- SrCaPd$_{2}$Al$_{4}$Si$_{2}$ (C2), +2.4% biaxial strain in the (100) plane, other dimensions held: DFT-PBEsol density of states within about 0.2 eV of the Fermi energy 0.297 states/eV per atom, strain energy 13.26 meV atom⁻¹, avg. in-plane stress (+ = tension) 4.437 GPa
- Zr$_{4}$N$_{3}$ (R3m): DFT (LDA) (remark: doubtful: the average over energy may be far from the value at the Fermi level itself, and can even change the other way) density of states within about 0.2 eV of the Fermi energy 0.637 states/eV per atom
- CuIn$_{3}$Bi$_{3}$ (Fmm2): DFT (r2SCAN) density of states within about 0.2 eV of the Fermi energy 0.415 states/eV per atom
- HfMn$_{2}$As$_{2}$ (I4/mmm): r²SCAN+SOC density of states within about 0.2 eV of the Fermi energy 0.750 states/eV per atom
- Mg4LaGa3 (P4/mmm): vdW-DF-C09 density of states within about 0.2 eV of the Fermi energy 0.368 states/eV per atom
- Rh$_{2}$Pd$_{2}$SbAs (P4mm): vdW-DF-cx density of states within about 0.2 eV of the Fermi energy 0.154 states/eV per atom
- SrPbCo$_{4}$C$_{4}$ (I422): r²SCAN+rVV10 density of states within about 0.2 eV of the Fermi energy 0.481 states/eV per atom
- NaSn$_{2}$As$_{2}$ (R$\bar{3}$m): DFT (LDA) density of states within about 0.2 eV of the Fermi energy 0.336 states/eV per atom